Simulation summary

DD-PBE0 on HSE06 geometries predicts that a B-for-Si substitution in Si2N2O (Cmc21) (charge +1, spin 1, about C1 symmetry, nucleus: O with 1 B at 1.42 Å and 1 Si at 1.64 Å, 2.49 Å from the atom with the most spin) has an isotropic ¹⁷O hyperfine coupling a of -14.4 MHz, an axial ¹⁷O hyperfine coupling b (A∥ = a + 2b) of 3.35 MHz, a quadrupole coupling eQVzz/h of ¹⁷O of -6.82 MHz and a net spin on the atom (in its Voronoi cell) of 0.072 electrons.